Calculated properties

DFT (r2SCAN) run on CaAl2O4 in P21/m finished: minimum matching area on Si(111) within 2% lattice mismatch = 141 Å², in-plane strain for the best simple epitaxial match to the silicon (111) substrate = 5.4 %